Q: What does DFT-r2SCAN give for SrCa2Au3 (space group Cmmm)?
A: The interband ε2 at 0.5 eV is 32, the interband ε2 at 0.75 eV is 8.9, the interband ε2 at 1 eV is 4.9, the interband ε2 at 1.25 eV is 4.0, the interband ε2 at 1.5 eV is 3.7 and the interband ε2 at 2 eV is 3.4.

Task: estimate the DFT-r2SCAN result for beta-Rb2C2O4.
Answer: convex hull distance ΔE_hull 29 meV/atom, atomization energy per atom 5.18 eV per atom and density 3.35 g/cc

Q: What does DFT-HSE06 give for Ag6TaVS8 (space group P-4m2)?
A: The theoretical Eg is 1.87 eV.

Task: estimate the DFT-r2SCAN result for Pu2KO7 (space group Cmmm).
Answer: formation enthalpy -2.37 eV per atom

Q: What does DFT-HSE06 give for NaYMnWO6 (space group P21)?
A: The theoretical Eg is 3.45 eV.

Task: estimate the DFT-r2SCAN result for AgPt4 (space group R-3m).
Answer: B0 229 GPa

Q: What does DFT-r2SCAN give for BaIrAl4 (space group Pmma)?
A: The ε1 at 633 nm is 4.5 and the imaginary part of the dielectric constant at a wavelength of 633 nm is 17.

Q: What does DFT-r2SCAN give for RhYSi (space group P21/c)?
A: The interband ε2 at 0.5 eV is 33, the interband ε2 at 0.75 eV is 29, the interband ε2 at 1 eV is 28, the interband ε2 at 1.25 eV is 26, the interband ε2 at 1.5 eV is 23 and the interband ε2 at 2 eV is 18.